CH3C(O)O adsorbed on Mo(110) by optB88-vdW//rev-vdW-DF2 (remark: the same calculation in rev-vdW-DF2 missed its lab check) -> formation energy relative to CH4(g), H2O(g) and H2(g) 0.03 eV
Ir(C2H4)Cp adsorbed on Si-terminated IrSi(011) (axes b < a < c) by rev-vdW-DF2 (remark: this method missed its lab check) -> energy of formation from Ir(s), CH4(g) and H2(g) 6.84 eV
CH2CHCH2 adsorbed on the mixed cobalt/silicon-terminated (100) face of CoSi already covered with 8.5 SiCl species per square nanometer, 1.17 nm² cell by optB88-vdW//rev-vdW-DF2 (remark: the same calculation in rev-vdW-DF2 missed its lab check on clean surfaces; the program warned about an electronic state; an adsorbed state may be short-lived; the search may have missed a lower arrangement of the layer) -> E_f (vs. CH4(g), H2(g)) 3.92 eV
cyclic surface species cyclo[C(CCH)CCHCHCH] on the mixed nickel/silicon-terminated NiSi(111) face by optB88-vdW//rev-vdW-DF2 (remark: the same calculation in rev-vdW-DF2 missed its lab check) -> E_f (vs. CH4(g), H2(g)) 7.72 eV
WCl2 adsorbate on W(110) by rev-vdW-DF2 (remark: this method missed its lab check) -> energy of formation from W(s), HCl(g) and H2(g) -2.72 eV
CH3CH(CH3)NC adsorbate on Ni(111) by optB88-vdW//rev-vdW-DF2 (remark: the same calculation in rev-vdW-DF2 missed its lab check) -> formation energy relative to CH4(g), NH3(g) and H2(g) 3.03 eV
SiBrCl2 adsorbed on Mo/Si-terminated tetragonal MoSi2(110) by optB88-vdW//rev-vdW-DF2 (remark: the same calculation in rev-vdW-DF2 missed its lab check) -> energy of formation from HCl(g), SiH4(g), HBr(g) and H2(g) -4.27 eV
Al(N(CH3)2)(dmap) adsorbed on Al/Ni-terminated NiAl(110), dmap: 1-dimethylamino-2-propoxide by rev-vdW-DF2 (remark: this method missed its lab check) -> ΔEf (vs. Al(s), CH4(g), H2O(g), NH3(g), H2(g)) 2.47 eV